Calculated properties

With HSE06 on r²SCAN geometries, we obtain for an O atom (bonded to 3 Ga; 3.46 Å from the defect) (the lower in coupling of 2 such) at interstitial H (charge +1; as a hydroxyl; nearest metals Ga at 2.3 Å, Ga at 2.3 Å, Ga at 2.5 Å, Ga at 2.5 Å and Ga at 3.1 Å) in amorphous Ga2O3 (remark: such values missed their lab check; a learned potential made the glass) a quadrupole coupling C_Q of ¹⁷O of 6.45 MHz. With LAK on r²SCAN geometries, we obtain for an O atom (bonded to 1 Ga and 2 Zn; 2.96 Å from the defect) at an O vacancy holding one H (charge -1; as H on metal; the missing O was bonded to 1 Ga and 3 Zn; nearest metals Zn at 1.8 Å, Zn at 1.9 Å, Zn at 1.9 Å, Ga at 2.3 Å and Zn at 3.2 Å) in amorphous GaZnO_x (Ga/Zn = 1/2) (remark: such values missed their lab check; a learned potential made the glass; metals trap two of the electrons, and in HSE06 such forms are almost never as stable as charge +1) a quadrupole coupling C_Q of ¹⁷O of 4.58 MHz.